Simulation summary

According to r2SCAN, Zn at the coincidence interface of Ru(0001) with N-terminated WC-type TaN(0001) (most stable site, one solute atom per 1.01 nm², matched at 16:13 surface cells, rotated by 13.9°, TaN strained by 2.2% and 2.2%) (remark: an idealized interface, with no sites tried inside the TaN) has a shortest Zn-N distance from the solute of 2.16 Å, a shortest Zn-Ru distance from the solute of 2.64 Å, a shortest Zn-Ta distance from the solute of 2.97 Å, a Bader charge of the Zn solute of 0.62 e and a Voronoi volume of the Zn solute of 13.0 Å³.

At the LAK on r2SCAN geometries level, an O atom (bonded to 3 Ga; 3.28 Å from the defect) at interstitial H (charge -1; as a hydroxyl; nearest metals Ga at 2.2 Å, Ga at 2.3 Å, In at 2.7 Å, Ga at 3.3 Å and Ga at 3.6 Å) in amorphous In-Ga-O with In:Ga = 1:5 (remark: such values missed their lab check; a learned potential made the glass; the structure isn't a minimum in HSE06; it may ionize in a larger cell; metals trap two of the electrons, and in HSE06 such forms are almost never as stable as charge +1) shows a quadrupole coupling C_Q of ¹⁷O of 5.30 MHz.

At the HISS level, interstitial-type O defect near the boundary of non-crystalline Al<sub>2</sub>O<sub>3</sub> on non-crystalline SiO<sub>2</sub> (0.3 Å into the amorphous SiO2 from interface 2, bonded to 1 Al + 1 O + 1 Si at charge 0, bonded to 3 Al at charge -2) (remark: one site in one model; its depth differs with its charge; the same calculation in HSE06 missed its lab check) shows a transition level above valence band of amorphous Al2O3 (0/-2) of 2.49 eV.

According to r2SCAN+rVV10, the band of the skeletal bend at N bonded to two C and two Mo (mixed with the antisymmetric Mo-N stretch of N bonded to two C and two Mo; the lower in wavenumber of 2 such; one mode per cell) at the reacting site after the step SiMe3(NMe2) → SiMe3* + NMe2* on clean (110) surface of molybdenum (1.1 nm² cell) (remark: such values missed their lab check in r2SCAN+rVV10; the product may have lower forms) has a harmonic wavenumber of 386 cm-1 and a harmonic wavenumber with D in place of H of 347 cm-1.

At the r2SCAN ΔSCF on r2SCAN+rVV10 geometries level, an F atom (in C4F6; bonded to C, and to Ti of the surface; F-C 1.38 Å, F-surface Ti 2.46 Å) of reacted hexafluorobutadiene (rearranged) on bare anatase TiO2(101) (coverage 0.86 per nm²) (remark: its lab check passed, but had no case like this; other products may be lower) shows a core-level F 1s binding energy (from the vacuum level of the adsorbate-free surface, calibrated to one measured line) of 693.43 eV.

According to r2SCAN molecular dynamics, one impact of a neutral 5 eV O atom on rearranged a-Si<sub>3</sub>N<sub>4</sub> slab with NH<sub>2</sub> and NH species (incident along the normal, on a line that passes 1.12 Å from N 4.2 Å below the top and 0.41 Å from Si 5.2 Å below the top, slab at 0 K, depths below the host's highest atom, negative above it) (remark: the total energy wasn't well conserved; one trajectory, not a mean; a learned potential made the glass) has a kinetic energy of the slab (at 266.9 fs) of 2.08 eV.

At the r2SCAN level, oxygen vacancy near the a-HfO<sub>2</sub>/a-Al<sub>2</sub>O<sub>3</sub> interface (0.9 Å into the amorphous Al2O3 from interface 1) (remark: one site in one model; shallow levels aren't counted; a lower structure may be missing) shows a stable charge with the Fermi level at the VBM of amorphous HfO2 of 2 e and a stable charge with the Fermi level at the CBM of amorphous HfO2 of 0.00 e.

According to HSE06, an O vacancy with added 2 F near the interface of amorphous HfO2 on amorphous In2O3 (1.3 Å into the amorphous In2O3 from interface 1) (remark: one site in one model; a nearby site is lower; a lower state of another sort isn't counted; a lower structure may be missing; not checked against measurements) has a binding energy (positive if bound) relative to 2 separate atoms of interstitial F 5.8 Å into the amorphous In2O3 (Fermi level at the VBM of amorphous In2O3) of 1.21 eV and a binding energy (positive if bound) relative to 2 separate atoms of interstitial F 5.8 Å into the amorphous In2O3 (Fermi level at mid-gap of amorphous In2O3) of 1.21 eV.

According to PBEsol on HSE06 geometries, a missing Zr atom (VZr) in zircon-type ZrSiO<sub>4</sub> (charge -1, spin 1/2, about C1 symmetry, nucleus: O with 1 Si at 1.70 Å and 1 Zr at 2.38 Å, with the most spin) (remark: this charge is never the stable one; the state is in doubt) has an isotropic ¹⁷O hyperfine coupling a of -17.9 MHz, an axial ¹⁷O hyperfine coupling b (A∥ = a + 2b) of -90.9 MHz, a quadrupole coupling eQVzz/h of ¹⁷O of -9.38 MHz and a net spin on the atom (in its Voronoi cell) of 0.624 electrons.

At the r2SCAN on r2SCAN+rVV10 geometries level, a B atom (in B2H5; bonded to 4 H and B) of the adsorbed product of the step B2H6 → H* + B2H5* (B2H6 dissociates at its B-H bond) on clean (111) surface of aluminum (coverage 0.91 per nm²) (remark: the product may have lower forms) shows a Bader charge of B (ground state) of 1.82 e, a Bader charge of B (with the core hole, counting its charge) of -0.21 e and an adsorbate's gain of Bader electrons with the core hole (which overstates the charge transfer) of 0.81.

According to rev-vdW-DF2, surface Ni(PF<sub>3</sub>)<sub>4</sub> splitting into Ni(PF<sub>3</sub>)<sub>3</sub> and PF<sub>3</sub>, all adsorbed, on Al/Ni-terminated NiAl(110) precovered with 1.8 CH<sub>3</sub>CH(CH<sub>2</sub>)CH<sub>3</sub> per nm² (1.64 nm² cell) (remark: this method missed its lab check on clean surfaces' barriers; only an estimate, as no saddle converged) has an activation barrier from the adsorbed reactant of 1.45 eV, an energy of the transition state relative to the gas-phase reactant of 0.82 eV and an energy of the transition state less that on the clean surface, both relative to the gas of -0.03 eV.

At the r2SCAN level, Ca on Ga's site next to interstitial Be in wurtzite GaN in P63mc (charge +1) shows a Bader charge of N (one atom 0.4 Å from the defect's centre) of -1.89 e, a Bader charge of Ga (mean over 2 atoms 2.0 Å from the defect's centre) of 1.58 e, a Bader charge of Ga (one atom 2.2 Å from the defect's centre) of 1.60 e, a Bader charge of N (mean over 2 atoms 3.0 Å from the defect's centre) of -1.84 e, a Bader charge of N (one atom 3.3 Å from the defect's centre, the lower in value of 2 sorts there) of -1.67 e and a Bader charge of N (one atom 3.3 Å from the defect's centre, the higher in value of 2 sorts there) of -1.61 e.

At the r2SCAN+rVV10 level, the etch step COF2(g) → COF (on 1 Al and 1 O) + F (on 1 Al), with the surface's O-Al parted (COF2 breaking its C-F bond) on bare surface of noncrystalline Al<sub>2</sub>O<sub>3</sub> (1.11 nm² cell) (remark: one patch of a glass that a learned potential made; the adsorbed state is a chemically bound adduct; the path starts from an adduct) shows a zero-point correction to the adsorption energy before reaction of 0.06 eV.

According to PBEsol, antipolar orthorhombic (Pbca) HfO2 with Sc on 3.12% of the cation sites and H on 1.56% of the anion sites (stress-free, one quasi-random Hf31ScO63H cell) (remark: not checked against measurements) has a calculated band gap (counting any defect levels) of 4.19 eV.

According to ωB97M-V//PBE0-D3(BJ), the gas-phase reaction GaMe2(NiPr2) → GaHMe2 + iPrN=CMe2 (remark: not checked against measurements) has a Gibbs energy of reaction at 500 K and 1 bar of 12 kJ/mol and a Gibbs energy of reaction at 700 K and 1 bar of -27 kJ/mol.

According to rev-vdW-DF2 on r2SCAN+rVV10 geometries, the reaction As-Se + H2 → As-H + H-Se of one molecule with one As-Se bond in amorphous As2Se3 (at the bond with the lowest transition state found) (remark: barely checked against measurements; a learned potential made the glass; probably about 0.2 eV too low, to judge by coupled cluster on molecules) has an activation barrier (from the molecule's lowest state beside the bond) of 0.76 eV.

According to r2SCAN, the F_O defect in amorphous Ga<sub>2</sub>O<sub>3</sub> (mean over sites) (remark: a learned potential made the glass; not checked against measurements) has a Fermi level, counted upwards from the conduction band minimum, at which the ion takes two electrons and parts into a neutral O vacancy and a distant ion (charge +1) of 0.14 eV.

At the r2SCAN+rVV10 level, the band of the antisymmetric Hf-O stretch of O bonded to three Hf and Mo (one mode per cell) at the reacting site after the step O-MoO2Cl* + H2O → O-MoO2(OH)* + HCl (earlier: MoO2Cl2 binds at O-H and loses Cl as HCl) on hydroxylated monoclinic HfO2(-111), with 2.3 terminal OH and 2.3 bridging OH per nm² (1.3 nm² cell) (remark: not checked against measurements; the product may have lower forms; less sure, as it couples to atoms that were held) shows an infrared intensity (per cell, field normal to the surface) of 23 km/mol.

According to DD-r2SCAN, Os incorporated on the Ga sublattice (OsGa) in zincblende gallium arsenide (net spin 1 μB at charge 0 and 2 μB at charge -1) (remark: the spin is unsure) has a mass-weighted displacement ΔQ between the charge states (0/-1) of 2.51 amu^½ Å and a largest displacement of an atom between the charge states (0/-1) of 0.10 Å.

According to transition-state theory on PBEsol with r2SCAN+rVV10's prefactor, a single Co adatom on Ru(0001) with Cu in a quarter of its top layer (remark: not checked against measurements; the added element's arrangement is assumed) has a rate per path of hopping in the easiest direction (25 °C) of 0.12 s⁻¹, a rate per path of hopping in the easiest direction (100 °C) of 58 s⁻¹, a rate per path of hopping in the easiest direction (250 °C) of 68000 s⁻¹ and a rate per path of hopping in the easiest direction (400 °C) of 3.4e+06 s⁻¹.

According to r2SCAN+rVV10, a B atom (bonded to 3 C, and to O of the surface) of intact adsorbed BMe3 on Si(100)-(2×1), with one OH and one H on each dimer, and every OH on the same side of the row (coverage 0.85 per nm²) (remark: the surface is metastable, as it has a lower form) has a shortest bond length B-C of 1.60 Å, a longest bond length B-C of 1.61 Å, a bond length B-O (to the surface) of 1.76 Å and a height above the adsorbate-free surface's top heavy atom of 1.4 Å.

At the LAK on r2SCAN geometries level, an O atom (bonded to 3 Ga; 2.44 Å from the defect) at an O vacancy (charge 0; the missing O was bonded to 1 Ga and 3 Zn; nearest metals Zn at 1.2 Å, Ga at 1.4 Å, Zn at 3.0 Å, Zn at 3.2 Å and Ga at 3.2 Å) in amorphous In-Ga-Zn oxide (In:Ga:Zn = 1:3:2) (remark: such values missed their lab check; a learned potential made the glass; includes a lasting rearrangement of the glass) shows a quadrupole coupling C_Q of ¹⁷O of 4.29 MHz.

According to rev-vdW-DF2 with HSE06 band edges, Ti incorporated on the Ga sublattice (TiGa) in Al1 Ga3 P4 in P-43m (an ordered alloy, with the pure elements as reservoirs) (remark: not checked against measurements) has a formation energy with Fermi level in mid gap of 0.68 eV and a most stable charge with Fermi level in mid gap of 0.00 e.

At the rev-vdW-DF2 on r2SCAN+rVV10 geometries level, one H2 molecule in a-GeO<sub>2</sub> (at one cell's bottleneck, in a ring of 8 Ge and 8 O atoms, centred 2.21 Å from the nearest atom of the undisturbed glass, closest contact H to O 2.07 Å) (remark: not checked against measurements; a learned potential made the glass) shows a barrier to permeation (highest point of the easiest path through the glass, relative to the free gas) of 0.27 eV and a barrier to diffusion (highest point of the easiest path through the glass, relative to the lowest site) of 0.40 eV.